Simulation summary

r2SCAN predicts that a random mixed crystal of MnxIn1−xPd3 (x = 0.25) (space group I4/mmm) has a mixing enthalpy ΔH_mix of 6.6 meV atom⁻¹, a symmetric Margules parameter W of 0.142 eV per shared site, a mass per unit volume of 11.07 g/cm³ and a relative volume of mixing ΔV_mix/V_Vegard of 0.1 %.

r²SCAN+rVV10 gives a random alloy of Pb0.745Zn0.255S (space group Fm-3m) (remark: The cell didn't keep the structure that is given, since its atoms moved up to 0.9 Å from their sites, so its values are those of a distorted form) a mixing enthalpy ΔH_mix of 30.9 meV atom⁻¹, a symmetric Margules parameter W of 0.325 eV per shared site, a mass per unit volume of 6.84 g/cm³ and a relative volume of mixing ΔV_mix/V_Vegard of 5.9 %.

r2SCAN predicts that a random mixed crystal of GdxEr1−xPdSi (x = 0.75) (space group Pmmn) has a mixing enthalpy ΔH_mix of 2.0 meV atom⁻¹, a symmetric Margules parameter W of 0.032 eV per shared site, a mass per unit volume of 8.62 g/cm³ and a relative volume of mixing ΔV_mix/V_Vegard of 0.0 %.

r²SCAN+rVV10 gives a random mixed crystal of MgxAg1−xTe (x = 0.875) (space group P63mc) a mixing enthalpy ΔH_mix of 32.3 meV atom⁻¹, a symmetric Margules parameter W of 0.591 eV per shared site, a total spin moment per atom of 0.01 μB/atom, a mass per unit volume of 4.07 g/cm³ and a relative volume of mixing ΔV_mix/V_Vegard of 0.7 %.

r²SCAN+U predicts that a random mixed crystal of NixMg1−xWO4 (x = 0.25) (space group P2/c) has a mixing enthalpy ΔH_mix of 0.5 meV atom⁻¹, a symmetric Margules parameter W of 0.015 eV per shared site, a total spin moment per atom of 0.00 μB/atom, a mass per unit volume of 7.14 g/cm³ and a relative volume of mixing ΔV_mix/V_Vegard of 0.0 %.

r²SCAN+rVV10 predicts that a random mixed crystal of PtTeS (space group P-3m1) has a mixing enthalpy ΔH_mix of 59.5 meV atom⁻¹, a symmetric Margules parameter W of 0.357 eV per shared site, a mass per unit volume of 8.51 g/cm³ and a relative volume of mixing ΔV_mix/V_Vegard of 6.3 %.

r²SCAN+rVV10 predicts that a random alloy of MoS0.743Se1.257 (space group R3m) has a mixing enthalpy ΔH_mix of 1.5 meV atom⁻¹, a symmetric Margules parameter W of 0.009 eV per shared site, a mass per unit volume of 6.14 g/cm³ and a relative volume of mixing ΔV_mix/V_Vegard of 0.5 %.

r2SCAN gives a random mixed crystal of Ir1−xAux (x = 0.508) (space group Fm-3m) a mixing enthalpy ΔH_mix of 355.0 meV atom⁻¹, a symmetric Margules parameter W of 1.420 eV per shared site, a mass per unit volume of 20.41 g/cm³ and a relative volume of mixing ΔV_mix/V_Vegard of 0.0 %.

r2SCAN gives a random mixed crystal of Y5Si0.75In2.25 (space group P63/mcm) a mixing enthalpy ΔH_mix of 7.2 meV atom⁻¹, a symmetric Margules parameter W of 0.102 eV per shared site, a mass per unit volume of 5.33 g/cm³ and a relative volume of mixing ΔV_mix/V_Vegard of -0.1 %.

r²SCAN+U gives a random alloy of Ni0.625Zn0.375WO4 (space group P2/c) a mixing enthalpy ΔH_mix of 0.6 meV atom⁻¹, a symmetric Margules parameter W of 0.014 eV per shared site, a mass per unit volume of 7.91 g/cm³ and a relative volume of mixing ΔV_mix/V_Vegard of 0.0 %.

r2SCAN predicts that a random alloy of Mg0.75Zn0.25SiN2 (space group Pna21) has a mixing enthalpy ΔH_mix of -0.7 meV atom⁻¹, a symmetric Margules parameter W of -0.015 eV per shared site, a mass per unit volume of 3.58 g/cm³ and a relative volume of mixing ΔV_mix/V_Vegard of 0.0 %.

r²SCAN+rVV10 gives a random mixed crystal of As2Te1.889Se1.111 (space group C2/m) a mixing enthalpy ΔH_mix of 9.0 meV atom⁻¹, a symmetric Margules parameter W of 0.065 eV per shared site, a mass per unit volume of 5.76 g/cm³ and a relative volume of mixing ΔV_mix/V_Vegard of 1.1 %.